DFT results

formula  symmetry  system  theory  remark  maximum host-atom displacement Δr_max [Å]
MnS (manganous sulfide)  R-3m, #166  neutral point defect O_i, 28-atom cell  DFT (PBEsol)  -  0.682
ordered Mg0.5Zn0.5O  R-3m, #166  neutral point defect F_i, 28-atom cell  DFT (r2SCAN)  -  1.514
Cu3Au-type Mg3In  -  neutral point defect In_i, 32-atom cell  DFT (PBEsol)  -  0.435
hcp copper  -  neutral point defect N_i, under +2% of biaxial strain in the (0001) plane, 36-atom cell  DFT (PBEsol)  -  0.117
Hf2N2O  I4/mmm, #139  neutral point defect N_i, 25-atom cell  DFT (r2SCAN)  -  0.452
ordered Ba0.1Sr0.1Ca0.8  P4/m, #83  neutral point defect Ca_i, 30-atom cell  DFT (PBEsol)  -  1.464
ordered Sn1.5Ge1.5N4  R-3m, #166  neutral point defect N_i, 28-atom cell  DFT (PBEsol)  -  0.659
Pd2BiSb  P-6m2, #187  neutral point defect Sb_i, 32-atom cell  DFT (PBE)  -  2.576
ScNbS2Se2  P3m1, #156  neutral point defect S_i, 24-atom cell  PBE+D3(BJ)  -  1.171
CdIn2Se4 (cadmium indium selenide)  P-42m, #111  neutral point defect F_i, 28-atom cell  DFT (PBEsol)  -  0.207
ordered PbS0.5Se0.5  P4/nmm, #129  neutral point defect Cu_i, 32-atom cell  rev-vdW-DF2  -  0.249
Na4BaS2Br2  P4/mmm  neutral O interstitial, 36-atom cell  DFT (PBEsol)  -  0.413
KCaCO3F  P-6m2, #187  neutral point defect Vac_Ca, 28-atom cell  DFT (r2SCAN)  -  0.294
In4As3P  P-43m  neutral As interstitial, 32-atom cell  DFT (PBEsol)  -  1.150
Ba2MnO3  C2/c, #15  neutral point defect O_i, 24-atom cell  DFT (PBE)  not the ground state  1.020
Ge2SiN4  P21/m  neutral Si interstitial, 28-atom cell  DFT (PBEsol)  -  0.511
defect chalcopyrite ZnGa2S4  I-4  neutral S interstitial, 35-atom cell  DFT (PBEsol)  -  1.210
ordered Sn0.3Ge0.6Si0.1  Cm, #8  neutral point defect Li_i, 30-atom cell  DFT (PBE)  -  0.123
Nb5Te4  I4/m  neutral Nb interstitial, 27-atom cell  DFT (PBEsol)  -  0.328
Hf3NbO8  Pmm2  neutral O vacancy (site 4 of 6), 24-atom cell  DFT (PBE)  -  0.291
Co3S4  I41/amd  neutral S interstitial, 28-atom cell  DFT (PBEsol)  -  1.312
Ge3Si2C  Cm  neutral Si vacancy (next to 2 C), 36-atom cell  DFT (PBEsol)  -  0.508
InAs (indium monoarsenide)  -  neutral point defect Cu_i, 32-atom cell  DFT (PBEsol)  -  0.046
Au (gold)  -  neutral point defect O_i, 27-atom cell  DFT (PBE)  -  0.298
ordered W0.25Mo0.75S1.5Se0.5  P3m1, #156  neutral point defect O_i, 36-atom cell  PBE+D3(BJ)  doubtful: the cells may differ in a second way, such as a distortion that only some of them made, so their differences needn't come from the stated change  1.536
ordered Cd0.2Zn0.8S0.8Te0.2  Cm, #8  neutral point defect Cu_i, 30-atom cell  DFT (PBE)  -  0.194
AuCrV2O7  C2, #5  neutral point defect Cr_i, 33-atom cell  DFT (PBEsol)  -  1.342
Ti3NbB4  Pm, #6  neutral point defect Vac_B (site 1 of 4), under -2.4% of biaxial strain in the (010) plane (on the ordered crystal's own axes), 32-atom cell  DFT (PBE)  -  0.173
ordered Hf0.25Ti0.25Zr0.5O2  I-42m, #121  neutral point defect O_i, 24-atom cell  DFT (PBEsol)  -  0.792
Y3AlN4  P-43m, #215  neutral point defect Vac_N, 32-atom cell  DFT (r2SCAN)  -  0.242
cubic rubidium magnesium hydride  -  neutral point defect Mg_i, 40-atom cell  DFT (PBEsol)  -  1.183
HfSn3C4  P-43m, #215  neutral point defect O_i, 32-atom cell  DFT (PBE)  -  0.482